Calculated properties

crystal; space group; case; theory; remark; result
Langmuir–Hinshelwood step IrF₆* + BH₂* → IrF₅* + BH₂F* on Ir(111); -; -; harmonic transition-state theory on optB88-vdW//rev-vdW-DF2; "the same calculation in rev-vdW-DF2 missed its lab check on barriers; a reactant or product has no intact minimum; further bonds break past the saddle"; "log10 of the forward reaction rate per site in s⁻¹ at unit coverages and 200 °C 8.5; log10 of the forward reaction rate per site in s⁻¹ at unit coverages and 300 °C 9.2; log10 of the forward reaction rate per site in s⁻¹ at unit coverages and 400 °C 9.7"
wurtzite AlN with Sc on 33.3% of the cation sites, with the dopants filling adjacent basal planes in turn; -; stress-free, Al32Sc16N48 cell; DFT (PBEsol); the same calculation in r2SCAN+rVV10 missed its lab check; "optical dielectric constant normal to the c-axis 5.51; ε∞,∥ 5.56"
wurtzite BeO; P6₃mc; Ru interstitial (Ruᵢ), using elemental reference phases for the atomic chemical potentials; hybrid DFT (HSE06); "a lower state may be missing; a hybrid suits this metal reservoir poorly; not checked against measurements"; "defect formation energy ΔHD,q (q = 0, EF = EV) 12.83 eV; defect formation energy ΔHD,q (q = -1, EF = EV) 19.17 eV; defect formation energy ΔHD,q (q = -2, EF = EV) 26.18 eV; defect formation energy ΔHD,q (q = -4, EF = EV) 43.03 eV"
the reaction CH3N(C)CH2CNCH3* → CH3N(C)CH2CNCH2* + H* on Co(0001); -; -; r2SCAN+rVV10//rev-vdW-DF2; "not checked against measurements; its magnetic state may differ from rev-vdW-DF2's"; energy of reaction with all species adsorbed separately 0.73 eV
AlN; P6₃mc; ordered alloy formed by replacing 1 out of every 4 Al atoms with Ga, wurtzite phase, neutral Al₃GaN₄ cell with P3m1 symmetry, Ga ordered in complete (0001) layers, under uniaxial tensile stress along [0001]; DFT (PBEsol); -; "σ_true (tension, ε = 15%) 38.9 GPa; σ_true (tension, ε = 17.5%) 38.2 GPa; σ_true (tension, ε = 20%) 31.3 GPa"
monoclinic InGaZnO₄; P2/m; defect pair of a vacancy on the In sublattice and the H interstitial (V_In–Hᵢ), Ga and Zn ordered in rows, charge -2, on the In site with 6 O at 2.15 to 2.21 Å, atom: O with 1 Zn at 1.89 Å and 2 In at 2.06 Å, 2.4 Å from the defect; HSE06 ΔSCF on r2SCAN geometries; such values missed their lab check; "oxygen 1s core-electron binding energy minus its value at the same site in the defect-free lattice -1.64 eV; O 1s BE shift referenced to the mean over O sites in the pristine host -1.88 eV"
elementary step Ir(cyclo[CCHCHCHCH])* → Ir* + cyclo[CCHCHCHCH]* over IrAl(110) with mixed Al/Ir termination; -; -; rev-vdW-DF2; -; "Ir–C distance in the transition state, breaking bond 2.63 angstrom; imaginary frequency of the transition state (magnitude, rigid slab) 129 cm⁻¹; q_ads(TS), net Bader charge -1.55 e; zero-point vibrational energy correction to the forward reaction barrier -0.06 eV"
(Ga, Nb) co-doped SrTiO₃ perovskite (1 Ga and 1 Nb on Ti sites per 8 f.u.); -; stress-free P1 cell, most stable ordering found, pseudocubic frame with a ≤ b ≤ c; r2SCAN+rVV10; "this method missed its lab check; the cell is polar, so this may be a frozen ferroelectric's response; omits the quantum motion that keeps real SrTiO3 non-polar"; "ω_soft (E ∥ a) 119 cm⁻¹; frequency of the b-polarised soft phonon 122 cm⁻¹; soft-mode wavenumber along c 37 cm⁻¹; ratio of the soft-mode dielectric strength to the ionic permittivity along a 0.13; soft-mode fraction of the ionic dielectric constant along b 0.36; relative weight of the soft mode in the phonon part of the permittivity (E ∥ c) 0.32"
gaseous AlH(NH2)2; -; name: diamidohydridoaluminium; PBE0-D3(BJ)//ωB97X-D3(BJ); not checked against measurements; adiabatic IP 8.98 eV
gaseous RhH(OH)Cl(PF3); -; -; ωB97X-D3(BJ); a species has a lower, rearranged form; dipole moment 2.79 D
densified non-crystalline SiO₂; -; one Ne atom, at one cell's lowest site, centred 3.02 Å from the nearest atom of the undisturbed glass, closest contacts Ne to O 3.03 Å and Ne to O 3.03 Å; r2SCAN on r2SCAN+rVV10 geometries; "not checked against measurements; the glass is a bond-switching model"; incorporation energy relative to the isolated gas species (negative if bound) -0.06 eV
reaction CoH(PF₃)₄(g) + 1/3 Si₃H₈(g) → CoSi(s) + 4 PF₃(g) + 11/6 H₂(g); -; -; optB88-vdW//rev-vdW-DF2; this method missed its lab check, putting depositions too far uphill; "electronic contribution to the reaction energy 0.82 eV; Gibbs free energy of reaction at 200 °C and 1 bar partial pressure of each gas -2.56 eV; Gibbs free energy of reaction at 300 °C and 1 bar partial pressure of each gas -3.19 eV; Gibbs free energy of reaction at 400 °C and 1 bar partial pressure of each gas -3.82 eV"
gaseous RuO2Br2⁺; -; doublet, cation of: dibromodioxoruthenium; ωB97X-D3(BJ); -; "r(Ru-O) (center to ligand) 1.627 angstrom; r(Ru-Br) (center to ligand) 2.285 angstrom; angle subtended at Ru by two Br atoms 101 °; bromine–ruthenium–oxygen angle 108 °; angle subtended at Ru by two O atoms 121 °"
bixbyite In2O3; Ia-3; Sc on In's site, on the 24d site with 6 O neighbours at a mean 2.19 Å; DFT (r2SCAN); this charge state isn't settled; QTAIM charge of the Sc atom with the defect in the +2 charge state 2.09 e
reaction RuCl₃Br(g) + e⁻ → RuCl₃(g) + Br⁻(g); -; -; r2SCAN-D4//ωB97X-D3(BJ); "not checked against measurements; a ground state's spin is unsure"; thermochemical threshold at 0 K -1.17 eV
monoclinic HfO₂; -; defect pair of the H interstitial and the H interstitial (Hᵢ–Hᵢ), charge -1, spin 1/2, about Ci symmetry, nucleus: Hf with 7 O at 2.04 to 2.25 Å, 4.39 Å from the atom with the most spin, mean of 2 alike; r2SCAN on HSE06 geometries; this charge is never the stable one; net spin within the atom's Voronoi cell 0.009 electrons
Pd3Te2; Cmcm; r2SCAN structure, axes a < c < b; hybrid DFT (HSE06); -; ballistic conductance per unit area across the (111) plane 0.605 ×10¹⁵ S/m²
wz-CoO(0001) with 5.7 bridging OH nm⁻², as a model of the native oxide on cobalt; -; "tetrakis(dimethylamido)hafnium adsorbed on a full inhibitor layer of aniline (bound by aniline + OH* → C6H6N* + H2O; 3.6 per nm²), less one molecule per cell,, lateral cell area: 1.40 nm²"; transition-state theory on rev-vdW-DF2//r2SCAN+rVV10; "not checked against measurements; this method nearly closes the oxide's gap; with estimated vibrations"; "Ea(molecular desorption, 250 °C) in the Arrhenius rate law 0.77 eV; lg(k_des/s⁻¹), molecular desorption, T = 150 °C 9.9; lg(k_des/s⁻¹), molecular desorption, T = 250 °C 11.7; lg(k_des/s⁻¹), molecular desorption, T = 350 °C 12.9"
4H-SiC; -; defect pair of a Mg-on-Si substitution and the H interstitial (Mg_Si–Hᵢ), 4H, quasi-cubic Si site, q = 0, S = 1/2, approx. C1 symmetry; hybrid DFT (HSE06); -; "net unpaired spin on all carbon atoms combined 0.93 electrons; net unpaired spin on all hydrogen atoms combined 0.00 electrons; net unpaired spin on all magnesium atoms combined 0.05 electrons; net unpaired spin on all silicon atoms combined 0.02 electrons"
the Si adatom on Si/Zr-terminated CuAl2-type Zr2Si(211); -; ideal cut, lowest-energy termination; RPBE; "not checked against measurements; this ideal face wouldn't be stable in equilibrium"; effective formation energy for the stoichiometric composition of the bulk at 300 °C, relative to that bulk -0.02 eV
monocation [Cu(C₃H₄N₂)(H₂O)₃]⁺ in water solution; -; "roughly seesaw, singlet, ligand bound by 1 ring N, protonated at ring N; ligand, in any protonation state: pyrazole"; ωB97M-V/SMD//B3LYP-D4 with no outer waters; -; "Wiberg bond order of the Cu–N(ring) bond 0.26; lowest Cu–OH2 Wiberg bond index 0.04; maximum copper–water bond order (Wiberg) 0.15"
bare Mo(110) vs. a-SiO₂ (4.1 OH/nm²); -; "initial uptake of MoCl5 after the inhibitor bis(dimethylamino)dimethylsilane (100 Pa; a layer with a one-molecule gap in each cell wherever it stays), P_prec = 10 Pa"; transition-state theory on rev-vdW-DF2//r2SCAN+rVV10 (no better than guessing on published processes); "this method missed its lab check on sticking probabilities; first steps on ideal surfaces, not a film's selectivity; one patch of a glass that a learned potential made; the slab has a lower form; this approach missed its lab check on selectivity; uptake on Mo(110) is rough"; base-10 logarithm of the uptake rate on Mo(110) relative to SiO₂ at 250 °C 6.9
(0001) face of ruthenium with 25% of its hcp hollows filled by oxygen in a 2×2 superstructure; -; "surface Ru atom (bonded to 9 Ru, and to O of the adsorbate; 1.2 Å below the adsorbate-free surface's top heavy atom) beside intact adsorbed CF3COOH, adsorbed at an areal density of 0.99/nm²"; r2SCAN+rVV10; -; "smallest bonded Ru–Ru distance 2.58 angstrom; length of the longest ruthenium–ruthenium bond 2.72 angstrom; surface–adsorbate Ru–O bond length 2.15 angstrom"
an extra W atom in amorphous TaN; -; relaxed from the largest voids, mean over sites; DFT (r2SCAN); a learned potential made the glass; "atoms-in-molecules (AIM) charge on W at the saddle of the easiest diffusion jump 1.08 e; V_Bader(W) at the lowest-barrier saddle point 15.0 Å³; W magnetic moment at the saddle point of the easiest hop 0.1 μB; shortest interatomic distance to W at the saddle point of the minimum-barrier jump 2.04 angstrom"
isolated neutral Nb–Sn diatomic system; -; lowest-lying state found, rV(r)/(Z_1Z_2) in atomic units; scalar-relativistic r2SCAN; not checked against measurements; "interatomic screening function at 0.8 Å separation 0.0161; interatomic screening function at 0.9 Å separation 0.0112; interatomic screening function at 1 Å separation 0.00798; interatomic screening function at 1.1 Å separation 0.00582; interatomic screening function at 1.2 Å separation 0.00426; interatomic screening function at 1.3 Å separation 0.00311"
SiH₄(ads) on Cl-precovered Mo(110) with an Cl areal density of 5.3 × 10^14 cm⁻²; -; simulation cell of 1.12 nm² in the surface plane; rev-vdW-DF2; "this method missed its lab check on clean surfaces; the layer rearranges into a higher form than its reference, and a lower one may exist; it may split as it lands; an adsorbed state may be short-lived"; ΔΔE_ads vs. clean surface (positive = weaker binding) 0.79 eV
trivalent Si center back-bonded to two Si atoms and one O atom near the Si(001)/HfO₂ interface; -; 0.4 Å into the Si from interface 1, the upper (001) face of Si against HfO2, total charge +1, reaction: Si-H + H on an anion → bare Si + H2; hybrid DFT (HSE06); "one path at one site in one model; a doubtful saddle; no saddle lies above both ends; more than one step, with one saddle converged; this method missed its lab check"; activation barrier in the forward direction 2.34 eV
product complex of the gas-phase ligand exchange Rh(C2H4)2(acac) + BH3 → RhH(C2H4)2 + BH2OC(CH3)(CHC(CH3)(O)); -; "singlet; acac: acetylacetonate"; r2SCAN-D4//ωB97X-D3(BJ); not checked against measurements; enthalpy change from the free reactants at 298 K -123.9 kJ/mol
pristine Cu₂O(111); -; ordered monolayer of the thiol C11H22S (R-SH → RS* + H*, R = undec-10-enyl, H* on a surface anion), coverage 3.23 molecules nm⁻², 1 per surface cell; optB88-vdW on rev-vdW-DF2 geometries; "this kind of calculation missed its lab check; such changes were mostly too negative; a non-stoichiometric surface may be more stable; includes a rearrangement of the surface"; work function shift ΔΦ on coating (vacuum-level step, excluding band bending) -1.17 eV
non-crystalline In–Ga–Zn oxide with [In]:[Ga]:[Zn] = 3:1:2; -; "O atom (bonded to 2 In and 1 Zn; 3.11 Å from the defect) at interstitial H (charge +1; as a hydroxyl; nearest metals Zn at 2.4 Å, In at 2.5 Å, In at 2.7 Å, Ga at 3.0 Å and In at 3.0 Å)"; HSE06 on r2SCAN geometries; "such values missed their lab check; a learned potential made the glass"; C_Q(¹⁷O) 4.93 MHz
O at the Σ3 (111)[1-10] symmetric tilt grain boundary in bcc W; -; one solute atom per 0.70 nm²; RPBE; only its sign in r2SCAN was checked against measurements; ΔW_sep per solute atom (Rice-Wang), solute at the most stable site of either fracture surface, negative for embrittlement -1.45 eV
gas-phase reaction InH2(OH) → InH(OH) + H; -; -; PBE0-D3(BJ); not checked against measurements; "bond dissociation enthalpy, ΔH_298 277.8 kJ/mol; ΔS(298 K, 1 bar) for the reaction 114 J/(mol K)"